(0001) surface of β-Si3N4 terminated by Cl (6.0 nm⁻²) and NH (6.0 nm⁻²), etch step (*N)2(*NH)SiCl + HCl(g) + H2O(g) → (*N)2SiCl2···*NH2 + H2O(g) (HCl adding across the Si-N back bond (to *NH), with H2O as the proton's relay), 1.50 nm² cell by transition-state theory on rev-vdW-DF2//r2SCAN+rVV10 (remark: r2SCAN+rVV10 missed its lab check on barriers; a higher saddle may lie on the way; a lower path may exist; the products lie above the transition state) -> log base 10 of the per-second reaction rate constant of the adsorbed species at 25 °C -25.9, log base 10 of the per-second reaction rate constant of the adsorbed species at 250 °C -11.2, log base 10 of the per-second reaction rate constant of the adsorbed species at 600 °C -3.5
(101) surface of α-cristobalite SiO2 with 4.9 Q³ silanols per nm², reaction O-GaMe2* + iPrOH → O-GaMe(OiPr)* + CH4 (co-reactant's ligand exchange; following O-H* + GaMe3 → O-GaMe2* + CH4; the grafted Ga is bonded to one O and one OH of the surface), 1.63 nm² cell by transition-state theory on RPBE//r2SCAN+rVV10 (remark: r2SCAN+rVV10 missed its lab check on barriers) -> base-10 log of the elementary-step rate constant, in s⁻¹, from the adsorbed initial state at 100 °C -0.1, base-10 log of the elementary-step rate constant, in s⁻¹, from the adsorbed initial state at 200 °C 2.6, base-10 log of the elementary-step rate constant, in s⁻¹, from the adsorbed initial state at 300 °C 4.5, base-10 log of the elementary-step rate constant, in s⁻¹, from the adsorbed initial state at 400 °C 5.7
clean (110) surface of Cu, reaction AlMe3 → AlMe2* + Me* (dissociative adsorption), 1.08 nm² cell by transition-state theory on rev-vdW-DF2//r2SCAN+rVV10 (remark: r2SCAN+rVV10 missed its lab check on barriers) -> log10[k(100 °C)/s⁻¹], starting from the adsorbed state 11.4, log10[k(200 °C)/s⁻¹], starting from the adsorbed state 11.6, log10[k(300 °C)/s⁻¹], starting from the adsorbed state 11.8, log10[k(400 °C)/s⁻¹], starting from the adsorbed state 12.0
H-covered InN(000-1), reaction GaCl3(g) + H* → GaCl2* + HCl(g) (exchange with a surface group; the molecule's Cl atom bonds to the surface group's H atom, and the rest of the molecule stays on the surface) at a surface N atom, H on three top atoms in four, 1.30 nm² cell by transition-state theory on HSE06-D3(BJ)//r2SCAN+rVV10 (remark: not checked against measurements; the products lie above the transition state; the saddle may be that of another motion) -> log10[k(400 °C)/s⁻¹], starting from the adsorbed state -8.3, log10[k(550 °C)/s⁻¹], starting from the adsorbed state -4.1, log10[k(700 °C)/s⁻¹], starting from the adsorbed state -1.2
AlAs(110) slab, otherwise clean, reaction CH3* + H* → CH4(g) (recombinative desorption) at two bonded surface atoms (Al-CH3 and As-H), 1.36 nm² cell by transition-state theory on RPBE//r2SCAN+rVV10 (remark: r2SCAN+rVV10 missed its lab check on barriers; a higher saddle may lie on the way) -> log₁₀(k/s⁻¹) for barrier crossing at 400 °C 3.2, log₁₀(k/s⁻¹) for barrier crossing at 550 °C 5.0, log₁₀(k/s⁻¹) for barrier crossing at 700 °C 6.2
Si(110) with one F on each top Si atom, etch step (*Si)SiF3 + Cl(g) → *Si• + SiClF3(g) (Cl• breaking the last Si-Si back bond; once the site has reacted with 2 F2), 1.25 nm² cell by transition-state theory on HSE06-D3(BJ)//r2SCAN+rVV10 with a CCSD(T) cluster correction (remark: this method missed its lab check on barriers; a barrierless path may exist; semilocal DFT tends to lower or remove radicals' barriers) -> log10 of the kinetic constant in s⁻¹ for the adsorbed molecule passing over the barrier at 25 °C 3.1
β-ZrF4 (-111) surface, ligand transfer F* + AlH(CH3)2 → H* + AlF(CH3)2, which hands H to a top Zr atom (originally bonded to 6 F), 1.80 nm² cell by transition-state theory on r2SCAN+rVV10 (remark: this method missed its lab check on barriers; a higher saddle may lie on the way; a lower path may exist; the products lie above the transition state) -> log10 of the kinetic constant in s⁻¹ for the adsorbed molecule passing over the barrier at 150 °C 6.3, log10 of the kinetic constant in s⁻¹ for the adsorbed molecule passing over the barrier at 250 °C 7.6, log10 of the kinetic constant in s⁻¹ for the adsorbed molecule passing over the barrier at 350 °C 8.5
amorphous InGaZnO4 with a surface OH density of 6.9 nm⁻², reaction O-H* + SiH2Cl2 → O-SiH2Cl* + HCl (first ligand exchange), 1.16 nm² cell by transition-state theory on r2SCAN+rVV10 (remark: this method missed its lab check on barriers; a higher saddle may lie on the way; one patch of a glass that a learned potential made) -> base-10 log of the elementary-step rate constant, in s⁻¹, from the adsorbed initial state at 400 °C 8.0